First-principles data

| Crystal | Space group | System | Method | Remark | Result |
|---|---|---|---|---|---|
| Al3 Ti1 | I4/mmm, no. 139 | D0₂₂, shear (001)/[110], all other stress components relaxed | DFT-r2SCAN | past the first instability in r2SCAN | length of the most stretched Ti–Al bond at 21% shear strain 3.171 Å; length of the most stretched Ti–Al bond at 22.8% shear strain 3.201 Å; length of the most stretched Ti–Al bond at 24.5% shear strain 3.232 Å; length of the most stretched Ti–Al bond at 28% shear strain 3.294 Å |
| Al1 Ti1 | P4/mmm, no. 123 | L1₀ lattice, sheared in the [110] direction on the (001) plane, remaining stresses relaxed | DFT-r2SCAN | run without spin, though a magnetic state lies lower at the highest stress | length of the most stretched Ti–Al bond at 17.5% shear strain 3.080 Å |